Crystal & Case & Functional & Remark & Segregation energy from a substitutional site in bulk Al (negative if bound) (most stable site) [eV] \\
\hline
fcc Al Σ3(111)[1$\bar{1}$0] symmetrical tilt grain boundary with Cu solute & one solute atom per 0.83 nm² & RPBE & the same calculation in r2SCAN missed its lab check & 0.01 \\